Calculated properties

Ru3CoNiAl5 in P4mm, #99 by PET-OMat-S (machine-learned potential) => frequency of the lowest Γ-point optical mode (negative values denote imaginary frequencies) 81.12 1/cm